Calculated properties

Within PBEsol ΔSCF on r2SCAN+rVV10 geometries, a surface Si atom (bonded to H and 2 Si, and to C of the adsorbate; 1.4 Å below the adsorbate-free surface's top heavy atom) beside reacted NiCp2 (inserted into a surface Si-Si bond) on Si(100)-(2×1) with every dimer capped by one OH and one H, the OH groups aligned on one side of the row (areal coverage of 0.85 per square nanometer) (remark: its lab check passed, but had no case like this; the surface is metastable, as it has a lower form; other products may be lower) is found to have a core-level Si 2p3/2 binding energy (from the vacuum level of the adsorbate-free surface, calibrated to one measured line) of 103.97 eV and a core-level Si 2p3/2 binding-energy shift (relative to the substrate's own line) of 0.26 eV.
Within HSE06 ΔSCF on r2SCAN+rVV10 geometries, a surface Si atom (bonded to Si and 2 Ge, and to F of the adsorbate; 3.3 Å below the adsorbate-free surface's top heavy atom) beside reacted NF3 (split into FN (on Ge and Si), F (on Si) and F (on Ge)) on Cl/Si0.5Ge0.5(100)-(2×1) with two Cl per dimer, one on each atom (areal coverage of 0.82 per square nanometer) (remark: one random arrangement of the alloy; other products may be lower) is found to have a core-level Si 2p3/2 binding energy (from the vacuum level of the adsorbate-free surface, calibrated to one measured line) of 106.42 eV and a core-level Si 2p3/2 binding-energy shift (relative to the substrate's own line) of 0.98 eV.